Calculated properties

Ga7AlN5As3 (space group P3m1)
functional: PBEsol
formation energy: -0.24 eV/atom

cubic MgTiAuCu (space group F-43m, No. 216)
functional: PET-MAD-S 1.6 (machine-learned potential)
formation energy: -0.28 eV/atom

tetragonal Rb₂MnCl₅Br (space group I4mm, No. 107)
functional: PBEsol
formation energy: -1.47 eV/atom

orthorhombic MgZn₃S₂Te₂ (space group Amm2, No. 38)
functional: PBEsol+D3(BJ)
formation energy: -0.66 eV/atom

Sc2CS (space group P63/mmc)
functional: r2SCAN
formation energy: -1.60 eV/atom

rhombohedral Ba₂PdCuAl₆ (space group R-3m, No. 166)
functional: r2SCAN+rVV10+SOC
formation energy: -0.38 eV/atom

orthorhombic Ta₂HfAl₉ (space group Fmmm, No. 69)
functional: r2SCAN
formation energy: -0.39 eV/atom

tetragonal Ta₂MoCo (space group P4/mmm, No. 123)
functional: HSE06
formation energy: 0.00 eV/atom

Cd3Sn (space group Pm-3m)
functional: HSE06
formation energy: 0.06 eV/atom

rhombohedral InAlPSb (space group R3m, No. 160)
functional: PBEsol
formation energy: -0.12 eV/atom

tetragonal Y₃Zn₂In (space group P4/mmm, No. 123)
functional: rev-vdW-DF2
remark: doubtful: it includes the strain energy of another functional's geometry
formation energy: -0.45 eV/atom

NiCu3 (space group I4/mmm)
functional: PET-OMat-S (machine-learned potential)
formation energy: 0.01 eV/atom

monoclinic Na₃BiSb₂Te₆ (space group C2/m, No. 12)
functional: PBEsol
remark: doubtful: it relaxed to a cell whose proportions differ from the given one's by over 8%
formation energy: -0.47 eV/atom

orthorhombic aluminium orthovanadate (space group Cmcm, No. 63)
functional: r2SCAN
formation energy: -2.84 eV/atom

monoclinic CaAgI₂Br (space group C2, No. 5)
functional: PBEsol+D3(BJ)
formation energy: -1.46 eV/atom

tetragonal Ti₂N₂S (space group I4/mmm, No. 139)
functional: PBEsol
formation energy: -1.39 eV/atom

tetragonal Zr₂WIn (space group P4/mmm, No. 123)
functional: RPA@r2SCAN
remark: doubtful: it includes the strain energy of another functional's geometry
formation energy: -0.15 eV/atom

hexagonal LaAg₃Al₂ (space group P6/mmm, No. 191)
functional: r2SCAN
formation energy: -0.28 eV/atom

CoTaO3 (space group R-3)
functional: r2SCAN+rVV10
formation energy: -2.22 eV/atom

monoclinic Rh₃Ni₂ (space group C2/m, No. 12)
functional: PET-OMat-S (machine-learned potential)
formation energy: 0.03 eV/atom

monoclinic Cs₃LaSc₂S₆ (space group Cm, No. 8)
functional: r2SCAN+SOC
remark: doubtful: it includes the strain energy of another functional's geometry
formation energy: -2.03 eV/atom

monoclinic SrPbCdO₂Cl₂ (space group Cm, No. 8)
functional: WC
remark: doubtful: it includes the strain energy of another functional's geometry
formation energy: -1.72 eV/atom

triclinic AgAuCd₂Ga₂Te₆ (space group P1, No. 1)
functional: r2SCAN
formation energy: -0.37 eV/atom

PbBeSnTe3 (space group Imm2)
functional: HSE06
remark: doubtful: it includes the strain energy of another functional's geometry
formation energy: -0.13 eV/atom